DFT results

formula, symmetry, case, functional, remark, calculated E_gap at the surface [eV]
tetragonal Ca₄BiPO, No. 107, "(110) surface plane, terminated by a half-occupied layer of Ca, with Ca₂BiPO beneath", r2SCAN, -, 1.44
monoclinic CaFeO₂Cl, No. 12, "(001) surface plane, Cl-terminated, with Ca beneath", r2SCAN+U, -, 2.72
monoclinic LiTa₃O₈, No. 15, "(010) surface plane, terminated by 2 O, with 2 O and Ta beneath", r2SCAN, -, 3.79
orthorhombic cesium perrhenate, -, "(001) surface plane, terminated by 2 O, with Cs beneath", r2SCAN, -, 4.94
monoclinic Bi₃AsS₆, No. 11, "(10-1) surface plane, S-terminated, with Bi beneath", r2SCAN+rVV10, -, 0.68
α-Cu3V2O8, P-1, "(011) surface, ending in Cu over O", r2SCAN, -, 0.53
tetragonal NiSb₂O₄, No. 135, "(100) surface plane, terminated by SbO₂ (out of Sb₂O₂), with Sb (out of Sb₂O₂) and O beneath", r2SCAN+U, -, 1.85
PrMoO4Br, P-1, "(100) surface, ending in O over O and Br", r2SCAN, 4f levels left out, 2.42
La3YO6, R-3, "(10-11) surface, ending in half a plane of Y over O", r2SCAN, -, 1.41
ZnAlPSe, R3m, "(11-20) surface, ending in ZnAlPSe over ZnAlPSe", r2SCAN, -, 2.18
monoclinic AuSbTe, No. 15, "(110) surface plane, AuTe-terminated, with Sb beneath", r2SCAN+rVV10, -, 0.23
chalcopyrite zinc germanium phosphide, No. 122, "(101) surface plane, terminated by a half-occupied layer of P, with Zn, P and Ge beneath", r2SCAN, -, 0.99
rhombohedral MgZnTeSe, No. 160, "(11-20) surface plane, MgZnTeSe-terminated, with MgZnTeSe beneath", r2SCAN+rVV10, -, 2.17
monoclinic Mg(ClO₄)₂·2H₂O, No. 12, "(100) surface plane, O-terminated, with O and 2 H beneath", r2SCAN+rVV10, -, 6.45
monoclinic BaPdF₅, No. 15, "(10-2) surface plane, terminated by 2 F, with BaPdF beneath", r2SCAN, -, 0.60
melilite-type Ba₂ZnGe₂O₇, -, "(101) surface plane, terminated by O (out of GeO), with Ba, 2 O, Ge (out of GeO) and ZnO beneath", r2SCAN, -, 3.57
monoclinic Ga₂Si₂O₇, No. 14, "(100) surface plane, O-terminated, with Ga, O and Si beneath", r2SCAN, -, 3.96
monoclinic Tb₄N₂Se₃, No. 12, "(001) surface plane, terminated by a half-occupied layer of Se, with Tb beneath", r2SCAN, 4f levels left out, 1.66
CHKN2, P212121, "(001) surface, ending in H (out of CNH) over N, KC, N, K, N, CN (out of CNH) and H", r2SCAN+rVV10, -, 4.12
triclinic CuC₂NH₂Br, No. 2, "(01-1) surface plane, H-terminated, with Br beneath", r2SCAN+rVV10, -, 1.03
monoclinic K₃Ta₂S₁₁, No. 15, "(11-1) surface plane, KS-terminated, with KS and S beneath", r2SCAN+rVV10, -, 1.90
orthorhombic yttrium molybdate, No. 60, "(010) surface plane, terminated by 2 O, with 2 O, Mo and 2 Mo beneath", r2SCAN, -, 2.32
BiInS3, Pnma, "(103) surface, ending in BiS over S, 3 S, InS and BiIn", r2SCAN+rVV10, -, 0.75
orthorhombic SrYCuSe₂S, No. 63, "(001) surface plane, terminated by a half-occupied layer of SrCuS, with Se beneath", r2SCAN, -, 1.08